Calculated properties

In0.5Ga0.5P(001) 2×2 surface under H coverage, reaction CH3(g) + H* → CH4(g) (abstraction by a radical) at a surface P atom, 1 H atom per dimer, A_cell = 1.28 nm² by r2SCAN+rVV10 (remark: not checked against measurements; one random arrangement of the alloy) -> E_ads before reaction (negative = bound) -0.11 eV, energy change on going from the separated reactants to the separated products -1.36 eV, energy of reaction from isolated reactants to adsorbed products, before any product desorbs -1.51 eV, energy required to desorb the gaseous product 0.15 eV
Si(111) with every top Si atom bearing a single F, etch step (*Si)3SiF + H(g) → (*Si)2SiHF + *Si• (H• breaking the Si-Si back bond), 1.15 nm^2 surface supercell by RPBE//r2SCAN+rVV10 (remark: not checked against measurements) -> E_ads before reaction (negative = bound) 0.03 eV
4H-polytype SiC, (000-1) surface with bilayer steps, remaining dangling bonds terminated by H, reaction BH3(g) → BH2* + H* (dissociative adsorption; BH2 goes to the C atom and H to the Si atom) at an atom of a step's edge and a top atom bonded to it (bare Si and bare C), periodic surface cell, 2.62 nm² by r2SCAN+rVV10 (remark: not checked against measurements) -> E_ads before reaction (negative = bound) -2.09 eV, ΔE_rxn from the separated reactants to the product -3.35 eV
OH-functionalized amorphous SiO2 at 4.1 OH/nm², etch step (*O)2SiF2 + Cl2(g) → (*O)SiClF2 + *OCl (Cl2 breaking the Si-O back bond; once the site has reacted with 1 HF), Si site with initial bond lengths Si-F 1.57, 1.58 Å and Si-O 1.61, 1.61 Å, breaking the 1.61 Å bond, 1.45 nm² cell by HSE06-D3(BJ)//r2SCAN+rVV10 with a ωB97M-V cluster correction (remark: not checked against measurements; one patch of a glass that a learned potential made; one site of one small amorphous model; the surface is metastable, as it has a lower form) -> adsorption energy E_ads before reaction (negative = exothermic) -0.34 eV, reaction energy ΔEr (product relative to isolated reactants) 0.96 eV
bare α-Al2O3(0001), reaction H2 → H* + H* (dissociative adsorption), 1.37 nm² cell by rev-vdW-DF2//r2SCAN+rVV10 (remark: not checked against measurements) -> E_ads before reaction (negative = bound) -0.17 eV, ΔE_rxn from the separated reactants to the product -0.42 eV
clean Ge(001)-2×1, reaction Ge2H6(g) → Ge2H5* + H* (dissociative adsorption) at the two atoms of one dimer (bare Ge and bare Ge), 2.56 nm² cell by r2SCAN+rVV10 (remark: not checked against measurements) -> E_ads before reaction (negative = bound) -0.61 eV, ΔE_rxn from the separated reactants to the product -1.99 eV
(10-10)-oriented AlN functionalized with a single NH2 at every surface Al site and a single H at every surface N site, reaction N-AlMe2* + N → N-AlMe(CH2)* + NH (hydrogen abstraction by a radical; following N-H* + AlMe3 → N-AlMe2* + CH4; the grafted Al is bonded to one N and one NH2 of the surface), slab area 0.93 nm² per cell by rev-vdW-DF2//r2SCAN+rVV10 (remark: not checked against measurements; no other adsorption site was searched) -> adsorption energy E_ads of the reactant (negative = exothermic) -0.12 eV
pristine rutile TiO2(110), ligand transfer O* + Hacac → O-H* + acac*, which hands acac to a top Ti atom (originally bonded to 5 O), 1.15 nm^2 surface supercell by HSE06-D3(BJ)//r2SCAN+rVV10 (remark: not checked against measurements; sensitive to the slab's thickness) -> E_ads before reaction (negative = bound) -1.69 eV, ΔE from the separated reactants to the product -2.32 eV
clean (110) surface of W, reaction SiH2Cl2 → SiH2Cl* + Cl* (dissociative adsorption), periodic surface cell, 1.13 nm² by RPBE//r2SCAN+rVV10 (remark: not checked against measurements) -> E_ads before reaction (negative = bound) -1.78 eV, ΔE_rxn from the separated reactants to the product -2.44 eV
otherwise H-passivated Si(001)-2×1 surface, reaction NH3(g) → NH2* + H* (dissociative adsorption; NH2 goes to the Si atom and H to the Ge atom) at the two atoms of one dimer (bare Si and bare Ge), periodic surface cell, 2.36 nm² by HSE06-D3(BJ)//r2SCAN+rVV10 (remark: not checked against measurements) -> E_ads before reaction (negative = bound) -1.46 eV, ΔE_rxn from the separated reactants to the product -2.01 eV
GaN(0001) with H background coverage around the reaction site, reaction GaCH3(g) + NH2* → NH(GaH(CH3))* (insertion in a surface bond) at a surface Ga atom, three-quarters of the surface atoms H-terminated, an adjacent Ga among them, A = 1.05 nm² per cell by rev-vdW-DF2//r2SCAN+rVV10 (remark: not checked against measurements; the surface rearranged as it relaxed) -> E_ads before reaction (negative = bound) -2.62 eV, ΔE_rxn from the separated reactants to the product -1.72 eV
β-Si3N4(0001) with surface group densities of 6.0 nm⁻² for NH2 and 6.0 nm⁻² for NH, etch step (*N)2(*NH)SiH + HF(g) → (*N)2SiHF···*NH2 (HF adding across the Si-N back bond (to *NH)), supercell cross-section 1.50 nm² by r2SCAN+rVV10 (remark: not checked against measurements) -> adsorption energy E_ads before reaction (negative = exothermic) -0.77 eV, reaction energy ΔEr (product relative to isolated reactants) -0.02 eV, reaction energy at the most favourable site found (product relative to separated reactants) -0.09 eV
LiF (100), ligand transfer F* + Al(CH3)3 → CH3* + AlF(CH3)2, which hands CH3 to a top Li atom (originally bonded to 5 F), 1.18 nm^2 surface supercell by r2SCAN+rVV10 (remark: not checked against measurements) -> E_ads before reaction (negative = bound) -1.23 eV
(100)-oriented TiN with a clean surface, etch step NF3(g) → 2 F (each on 1 Ti) + NF (on 2 Ti) (NF3 breaking its N-F bond), 1.16 nm^2 surface supercell by rev-vdW-DF2//r2SCAN+rVV10 (remark: not checked against measurements) -> E_ads before reaction (negative = bound) -0.39 eV, ΔE from the separated reactants to the product -6.71 eV
MgF2(110), ligand transfer F* + Hhfac → hfac* + HF, which hands hfac to a top Mg atom (originally bonded to 5 F), 1.58 nm² cell by ωB97M-V//r2SCAN+rVV10 (remark: not checked against measurements) -> E_ads before reaction (negative = bound) -1.54 eV, reaction energy from the separated reactants to the separated products, in the surface's lowest form found -0.70 eV
monoclinic HfO2(-111) with hydroxyl coverages of 2.3 OH/nm² (terminal) and 2.3 OH/nm² (bridging), reaction O-Hf(NEtMe)3* + O3 → O-Hf(NEtMe)2(NMeCHMe-OOOH)* (oxidant's insertion; following O-H* + Hf(NEtMe)4 → O-Hf(NEtMe)3* + HNEtMe; the grafted Hf is bonded to two O of the surface), periodic surface cell, 1.31 nm² by RPBE//r2SCAN+rVV10 (remark: not checked against measurements; an electron probably moves on adsorption; its electronic state is in doubt; other bonds change too; the surface has already gained unpaired spins) -> E_ads before reaction (negative = bound) -0.60 eV